Simulation summary

We ran B3LYP-D3(BJ) saddle energies with OrbMol vibrations in transition-state theory and a hole-coating simulation on B(CCC(F)(F)F)Cl2 (T = 100 °C) and found that its log10 of the exposure that coats the hole, in Pa·s is 1.51.
When SiHF2(NHiPr), 450 °C is calculated with B3LYP-D3(BJ) saddle energies with OrbMol vibrations in transition-state theory and a hole-coating simulation, the log10 of the exposure that coats the hole, in Pa·s is 5.16 and the log10 of the slower surface's coated share is -1.93.
We ran B3LYP-D3(BJ) saddle energies with OrbMol vibrations in transition-state theory and a hole-coating simulation on GeH2Cl2 (T = 200 °C) and found that its log10 of the exposure that coats the hole, in Pa·s is 1.83.
When N-(trimethylgermyl)dimethylamine at a process temperature of 330 °C is calculated with B3LYP-D3(BJ) saddle energies with OrbMol vibrations in transition-state theory and a hole-coating simulation, the log10 of the exposure that coats the hole, in Pa·s is 3.32.
We ran B3LYP-D3(BJ) saddle energies with OrbMol vibrations in transition-state theory and a hole-coating simulation on the B(CH3)2Cl precursor at a process temperature of 150 °C and found that its log10 of the exposure that coats the hole, in Pa·s is 1.50 and its log10 of the slower surface's coated share is -3.75.
When BMe(SC(C)(C)C)(SC(C)C), 150 °C is calculated with B3LYP-D3(BJ) saddle energies with OrbMol vibrations in transition-state theory and a hole-coating simulation, the log10 of the exposure that coats the hole, in Pa·s is 9.63 and the log10 of the slower surface's coated share is -0.04.